Calculated properties

At the AM05 level, BaSrCd3Hg (space group No. 160) (remark: doubtful: it includes the strain energy of another functional's geometry) shows a mixing energy relative to BaSrHg4 and BaSrCd4 in the F-43m structure of -9.974 meV per atom.